We ran DFT-r2SCAN on Al6 As4 Ga1 Sb3 in C2/m and found that its atomic volume is 20.6 Å³/atom.